{"formula": "non-crystalline In–Ga–Zn oxide with [In]:[Ga]:[Zn] = 2:1:1", "case": "O atom (bonded to 2 In, 1 Ga and 1 Zn; 2.78 Å from the defect) at an O vacancy with one H 3.7 Å away (charge -1; as H on metal; the missing O was bonded to 1 In, 1 Ga and 1 Zn; the metals nearest to the vacant site are In at 2.2 Å, In at 2.6 Å, Ga at 3.3 Å, Zn at 3.6 Å and Ga at 3.8 Å)", "xc": "LAK on r²SCAN geometries", "remark": "such values missed their lab check; a learned potential made the glass; it may ionize in a larger cell; metals trap two of the electrons, and in HSE06 such forms are almost never as stable as charge +1; includes a lasting rearrangement of the glass", "quadrupole coupling C_Q of ¹⁷O [MHz]": 3.26}
{"formula": "Ru2Al3", "sg": "I4/mmm, No. 139", "case": "vacancy-assisted vanadium migration, Al-site species + V_Al pair, chemical-potential range cut off by elemental precipitation or spontaneous vacancies, stability against other compounds not imposed", "xc": "optB86b-vdW on r²SCAN geometries", "remark": "the same calculation in r2SCAN missed its lab check; diffusion in real samples may be far faster", "activation energy of diffusion with equilibrium vacancies (Ru-rich) [eV]": 2.74, "activation energy of diffusion with equilibrium vacancies (Al-rich) [eV]": 3.85}
{"formula": "gaseous B(OMe)3", "case": "name: trimethoxyborane", "xc": "binary-encounter-Bethe (BEB) theory on G0W0 levels//ωB97X-D3(BJ)", "remark": "not checked against measurements", "electron energy at the peak of the ionization cross section [eV]": 84}
{"formula": "amorphous Si2N2O with 1.7 × 10¹⁴ NH2/cm², 3.4 × 10¹⁴ OH/cm² and 3.4 × 10¹⁴ NH/cm²", "case": "etch step (*NH)2(*O)SiF + HF(g) → (*NH)2SiF2 + *OH (HF breaking the Si-O back bond), at the Si initially coordinated to one F (1.59 Å), one O (1.64 Å) and two N (1.69, 1.71 Å), cleavage of its 1.64 Å bond, 1.18 nm² surface cell", "xc": "transition-state theory on rev-vdW-DF2//r²SCAN+rVV10", "remark": "r2SCAN+rVV10 missed its lab check on barriers; a higher saddle may lie on the way; its edge-sharing tetrahedra may be unusually reactive; one patch of a glass that a learned potential made; one site of one small amorphous model; the surface is metastable, as it has a lower form", "log10 of the rate constant of crossing the barrier in s⁻¹ (from the adsorbed state, 25 °C)": -17.3, "log10 of the rate constant of crossing the barrier in s⁻¹ (from the adsorbed state, 250 °C)": -4.3, "log10 of the rate constant of crossing the barrier in s⁻¹ (from the adsorbed state, 600 °C)": 2.6}
{"formula": "monoclinic HfO2", "sg": "P21/c", "case": "W on Hf's site next to a vacancy of O, charge -1, spin 3/2, on the O site with 3 Hf at a mean 2.08 Å, about C1 symmetry, nucleus: Hf with 7 O at 2.07 to 2.27 Å, 3.51 Å from the atom with the most spin", "xc": "PBEsol on HSE06 geometries", "remark": "hardly checked against measurements for such a metal; the isotropic part lacks core polarization", "isotropic ¹⁷⁷Hf hyperfine coupling a [MHz]": 5.25, "axial ¹⁷⁷Hf hyperfine coupling b (A∥ = a + 2b) [MHz]": 0.36}
{"formula": "SiO2 on (001) silicon (model 2)", "case": "O atom (bonded to 2 Si at 1.62 Å with an angle of 124°; 3.3 Å from the defect's centre; 5.0 Å into the amorphous SiO2 from the other interface) at an O vacancy (charge 0; 5.2 Å into the amorphous SiO2 from the interface) in a stack", "xc": "HSE06 ΔSCF", "remark": "atoms' shifts narrowly missed their lab check; one small model of the interface", "core-level O 1s binding-energy shift (relative to the same atom without the defect) [eV]": 0.07}
{"formula": "hydroxylated hexagonal La2O3(0001), with 10.0 OH per nm²", "case": "O atom (in C2H3O2; bonded to C, and to La of the surface; accepting an H bond from O; one of 2 alike) of reacted acetic acid (split into C2H3O2 (on La) and H (on O)), coverage 0.83 per nm²", "xc": "r²SCAN ΔSCF on r²SCAN+rVV10 geometries", "remark": "its lab check passed, but had no case like this; one of several forms of this termination; the surface is metastable, as it has a lower form; other products may be lower; a little less sure, as it converged slowly", "core-level O 1s binding energy (from the vacuum level of the adsorbate-free surface, calibrated to one measured line) [eV]": 535.35}
{"formula": "Al (aluminum)", "sg": "Fm-3m, No. 225", "case": "I interstitial (I_i), kick-out geometry (lowest energy), I in the Al site with the ejected Al nearby, 13 Al neighbours of I, host Al moved off lattice positions", "xc": "DFT-r2SCAN", "vibrational energy ħω of I in the fixed host (lowest of three modes) [meV]": 13, "vibrational energy ħω of I in the fixed host (middle of three modes) [meV]": 13, "vibrational energy ħω of I in the fixed host (highest of three modes) [meV]": 13}